- Na3GaB4O9 (P21/m), (100) surface, ending in Na over 2 O, from the bulk band edges: DFT-HSE06 ionization potential 6.52 eV
- Ca2CrTaO6 (010) surface (P21/c), top layer 2 O, then Ca, from the bulk band edges: DFT-HSE06 ionization potential 6.78 eV
- AgGaTeSe (110) surface (Cc), top layer Ag, then Te and Ag, from the bulk band edges: r²SCAN+rVV10 ionization potential 5.04 eV
- CuZn2AlS4 (001) surface (I-42m), top layer a half layer of Zn, then 2 S, from the bulk band edges: DFT-r2SCAN ionization potential 5.15 eV
- AlTaO4 (Pbcn), (001) surface, ending in 2 O over AlTa, from the bulk band edges: DFT-r2SCAN ionization potential 8.12 eV
- Mg2Nb2O7 (C2/m), (110) surface, ending in O over O and Mg, from the bulk band edges: DFT-HSE06 ionization potential 8.76 eV
- AgInTeSe (110) surface (Cc), top layer Se, then In, Se and In, from the bulk band edges: r²SCAN+rVV10 ionization potential 5.57 eV
- BaBeF4 (Pnma), (001) surface, ending in F over F and Ba, from the bulk band edges: DFT-HSE06 ionization potential 9.97 eV
- Sr2CoGe2O7 (P-421m), (110) surface, ending in Sr over 2 O, from the bulk band edges: r²SCAN+U ionization potential 4.44 eV
- LiZnPO4·H2O (Pna21), (110) surface, ending in H over O, half a plane of Li2H4, O, O, H and ZnPO2, from the bulk band edges: DFT-r2SCAN ionization potential 7.04 eV
- Ba2MgUO6 (Fm-3m), (110) surface, ending in half a plane of O over Ba2MgUO2, from the bulk band edges: DFT-HSE06 ionization potential 7.01 eV
- ZnMnSnF6 (P-31c), (10-12) surface, ending in 2 F over F, from the bulk band edges: DFT-HSE06 ionization potential 6.56 eV